compound & case & functional & remark & result \\
\hline
N_O + F near the interface of amorphous Al$_2$O$_3$ on amorphous InGaZnO$_4$ & within non-crystalline InGaZnO$_4$, 6.5 Å from interface no. 1 & HISS & one site in one model; includes a wider rearrangement of the stack; a lower state of another sort isn't counted; an unsure charge correction; its depth differs with its charge; not checked against measurements & defect passivation energy, F$_2$ molecule reference, mid-gap Fermi level of amorphous InGaZnO$_4$ (negative = energy released) -3.30 eV; passivation reaction energy with HF as source and 1/2 H$_2$ as by-product, E$_F$ at mid-gap of amorphous InGaZnO$_4$ (negative if exothermic) -0.26 eV \\
an O vacancy with added 2 F near the interface of amorphous ZrO2 on amorphous Al2O3 & 0.1 Å into the amorphous Al2O3 from interface 1 & DFT-r2SCAN & one site in one model; the defect moves or rebonds away from this site; a lower structure may be missing; its depth differs with its charge; not checked against measurements & defect passivation energy, F$_2$ molecule reference, mid-gap Fermi level of amorphous ZrO$_2$ (negative = energy released) -6.74 eV; reaction energy of defect + 2 HF → passivated defect + H$_2$ (negative if exothermic), Fermi level at mid-gap of amorphous ZrO$_2$ -1.11 eV \\
dangling bond on a Ge atom back-bonded to three Ge atoms, with F added, near the interface between GeO$_2$ and Ge(001) & distance from interface 1 into the Ge: 0.8 Å & DFT-r2SCAN & one site in one model; the site was built around H, so may be tight; a lower structure may be missing; not checked against measurements & ΔE$_{rxn}$ for passivation (ref. molecular F$_2$, E$_F$ at Ge midgap, neg. = exothermic) -3.30 eV; energy change on passivation by HF, giving off 1/2 H$_2$, with the Fermi level at the centre of the germanium band gap (negative if energy is released) -0.48 eV \\
Sn_In + F near the interface of amorphous HfO$_2$ on amorphous In$_2$O$_3$ & within non-crystalline In$_2$O$_3$, 0.3 Å from interface no. 1 & HISS & one site in one model; includes a wider rearrangement of the stack; not checked against measurements & defect passivation energy, F$_2$ molecule reference, mid-gap Fermi level of amorphous In$_2$O$_3$ (negative = energy released) -1.96 eV; passivation reaction energy with HF as source and 1/2 H$_2$ as by-product, E$_F$ at mid-gap of amorphous In$_2$O$_3$ (negative if exothermic) 1.08 eV \\
model 3 of an F-containing O vacancy near the interface of SiO$_2$ on Si(001) & distance from interface 1 into the Si: 0.3 Å & DFT-r2SCAN & one site in one model; not checked against measurements & ΔE$_{rxn}$ for passivation (ref. molecular F$_2$, E$_F$ at Si midgap, neg. = exothermic) -3.89 eV; energy change on passivation by HF, giving off 1/2 H$_2$, with the Fermi level at the centre of the silicon band gap (negative if energy is released) -1.08 eV \\
Si dangling bond (backed by two Si and one Ge) with added F near the interface of SiO2 on Si0.5Ge0.5(001) strained to Si & distance from interface 2 into the Si$_{0.5}$Ge$_{0.5}$: 0.8 Å & HISS & one site in one model; the site was built around H, so may be tight; a lower structure may be missing; not checked against measurements & passivation energy ΔE$_{pass}$ w.r.t. molecular F$_2$ at E$_F$ − E$_{VBM}$ = E$_g$/2 in Si$_{0.5}$Ge$_{0.5}$ (< 0 if exothermic) -4.99 eV; energy of passivation by HF with release of 1/2 H$_2$ (exothermic if negative), Fermi level at mid-gap of Si$_{0.5}$Ge$_{0.5}$ -1.95 eV \\
oxygen-vacancy–fluorine complex near the interface of an amorphous HfO$_2$ film on amorphous InGaZn$_4$O$_7$ & within non-crystalline HfO$_2$, 0.2 Å from interface no. 1 & HISS & one site in one model; the defect moves or rebonds away from this site; a lower structure may be missing; its depth differs with its charge; not checked against measurements & defect passivation energy, F$_2$ molecule reference, mid-gap Fermi level of amorphous InGaZn$_4$O$_7$ (negative = energy released) -2.15 eV; passivation reaction energy with HF as source and 1/2 H$_2$ as by-product, E$_F$ at mid-gap of amorphous InGaZn$_4$O$_7$ (negative if exothermic) 0.89 eV \\
an O vacancy with added F near the interface of Al2O3 on Ge(001) & 0.4 Å into the amorphous Al2O3 from interface 1, the upper (001) face of Ge against Al2O3 & DFT-r2SCAN & one site in one model; includes a wider rearrangement of the stack; not checked against measurements & ΔE$_{rxn}$ for passivation (ref. molecular F$_2$, E$_F$ at Ge midgap, neg. = exothermic) -3.80 eV; energy change on passivation by HF, giving off 1/2 H$_2$, with the Fermi level at the centre of the germanium band gap (negative if energy is released) -0.99 eV \\
near-interface O vacancy complexed with 2 F atoms at HfO$_2$/GaN(0001) & amorphous HfO$_2$ on GaN(0001) (Ga face), interface no. 1, 0.8 Å from the interface into the HfO$_2$ & DFT-HSE06 & one site in one model; includes a wider rearrangement of the stack; a lower structure may be missing; not checked against measurements & passivation energy ΔE$_{pass}$ w.r.t. molecular F$_2$ at E$_F$ − E$_{VBM}$ = E$_g$/2 in GaN (< 0 if exothermic) -8.15 eV; passivation reaction energy (negative if exothermic) from 2 HF, releasing H2 (Fermi level at mid-gap of GaN) -2.34 eV \\
oxygen-vacancy–fluorine complex near the interface of an amorphous HfO$_2$ film on amorphous SiO$_2$ & within non-crystalline SiO$_2$, 5.5 Å from interface no. 1 & DFT-r2SCAN & one site in one model; not checked against measurements & defect passivation energy, F$_2$ molecule reference, mid-gap Fermi level of amorphous HfO$_2$ (negative = energy released) -3.45 eV; passivation reaction energy with HF as source and 1/2 H$_2$ as by-product, E$_F$ at mid-gap of amorphous HfO$_2$ (negative if exothermic) -0.64 eV \\
near-interface V_O–F complex for SiO$_2$ on Si$_{0.75}$Ge$_{0.25}$(001) pseudomorphically strained to Si & within non-crystalline SiO$_2$, 5.6 Å from interface no. 1 & DFT-r2SCAN & one site in one model; not checked against measurements & passivation energy ΔE$_{pass}$ w.r.t. molecular F$_2$ at E$_F$ − E$_{VBM}$ = E$_g$/2 in Si$_{0.75}$Ge$_{0.25}$ (< 0 if exothermic) -3.86 eV; energy of passivation by HF with release of 1/2 H$_2$ (exothermic if negative), Fermi level at mid-gap of Si$_{0.75}$Ge$_{0.25}$ -1.04 eV \\
•N≡Si2Al dangling bond with an added F, near the interface of Si$_3$N$_4$ on polar-face Al$_{0.25}$Ga$_{0.75}$N & d = 1.1 Å into a-Si$_3$N$_4$ from the metal-polar (0001) Al$_{0.25}$Ga$_{0.75}$N interface (#1) & DFT-r2SCAN & one site in one model; the site was built around H, so may be tight; a lower structure may be missing; the passivant doesn't stay bonded at the defect; the defect moves or rebonds away from this site; not checked against measurements & passivation energy ΔE$_{pass}$ w.r.t. molecular F$_2$ at E$_F$ − E$_{VBM}$ = E$_g$/2 in Al$_{0.25}$Ga$_{0.75}$N (< 0 if exothermic) -1.52 eV; energy of passivation by HF with release of 1/2 H$_2$ (exothermic if negative), Fermi level at mid-gap of Al$_{0.25}$Ga$_{0.75}$N 1.30 eV \\
O-vacancy center plus extra F in the near-interface region of the Si$_4$O$_5$N$_2$/Si(001) structure & within non-crystalline Si$_4$O$_5$N$_2$, 4.7 Å from interface no. 1 & HISS & one site in one model; the defect moves or rebonds away from this site; its rebonding leaves an atom further out short of a bond; not checked against measurements & ΔE$_{rxn}$ for passivation (ref. molecular F$_2$, E$_F$ at Si midgap, neg. = exothermic) -5.53 eV; energy change on passivation by HF, giving off 1/2 H$_2$, with the Fermi level at the centre of the silicon band gap (negative if energy is released) -2.49 eV \\
regular C-C bond with an added F atom near the SiO$_2$/polar-face 4H-SiC interface (model 4) & 1.1 Å deep in 4H-SiC, interface 1, Si-face (0001) 4H-SiC/SiO$_2$ & DFT-HSE06 & one site in one model; the passivant doesn't stay bonded at the defect; its depth differs with its charge; not checked against measurements & reaction energy of defect passivation against molecular F$_2$, with the Fermi level half the band gap above the 4H-SiC valence band edge (positive if endothermic, negative if exothermic) -1.54 eV; HF-based passivation reaction energy with 1/2 H$_2$ by-product (negative if exothermic), Fermi energy at mid-gap of 4H-SiC 1.36 eV \\